At the CCSD(T)//ωB97X-D3(BJ) level, the gas-phase ion-pair formation e⁻ + Ir(allyl)(CO) → Ir(allyl)⁻ + CO⁺ + e⁻ (remark: not checked against measurements) shows a thermodynamic threshold (T = 0 K) of 15.65 eV. According to DFT (PBEsol), C (Fd-3m) (in biaxial tension in (100), equal strains in the plane, free along its normal) has a true stress averaged over the two in-plane directions at ε_biax = 12% of 90.4 GPa, a true stress averaged over the two in-plane directions at ε_biax = 14% of 98.0 GPa, a true stress averaged over the two in-plane directions at ε_biax = 16% of 103.9 GPa, a true stress averaged over the two in-plane directions at ε_biax = 18% of 108.3 GPa, a true stress averaged over the two in-plane directions at ε_biax = 20% of 111.5 GPa and a true stress averaged over the two in-plane directions at ε_biax = 22% of 113.6 GPa.